First-principles data

* amorphous phase of In-Ga-Zn-O with 10:1:1 cation stoichiometry, O atom (bonded to 3 In and 1 Zn at 1.97 to 2.20 Å), defect-free, quenched sample 2: LAK on r2SCAN geometries (remark: such values missed their lab check; a learned potential made the glass) quadrupole coupling C_Q of ¹⁷O 1.42 MHz
* amorphous InGaZnO4 with a low mass density of 4.75 g cm⁻³, O atom (bonded to 2 In and 2 Ga at 1.89 to 2.34 Å), defect-free, quenched sample 6: DFT (r2SCAN) (remark: such values missed their lab check; a learned potential made the glass) quadrupole coupling C_Q of ¹⁷O 1.75 MHz, field-gradient asymmetry η 0.55
* amorphous phase of In-Ga-Zn-O with 4:2:3 cation stoichiometry, O atom (bonded to 3 In; 3.45 Å from the defect) at an O vacancy (charge 0; the missing O was bonded to 2 In, 1 Ga and 1 Zn; nearest metals In at 1.7 Å, Zn at 1.9 Å, In at 2.5 Å, Ga at 2.6 Å and Zn at 3.5 Å): DFT (r2SCAN) (remark: such values missed their lab check; a learned potential made the glass; it may ionize in a larger cell) quadrupole coupling C_Q of ¹⁷O 5.02 MHz, field-gradient asymmetry η 0.55
* amorphous indium-gallium oxide (3:1 In:Ga), O atom (bonded to 3 In and 1 Ga at 2.02 to 2.30 Å), defect-free, quenched sample 3: HSE06 on r2SCAN geometries (remark: such values missed their lab check; a learned potential made the glass) quadrupole coupling C_Q of ¹⁷O 1.96 MHz